First-principles data

CaCoSn2O6 in C2/c; PBE+U; magnetization M: 0.30 μB/atom
Tl4Fe3CoO8 in P2; r2SCAN; magnetization M: 0.06 μB/atom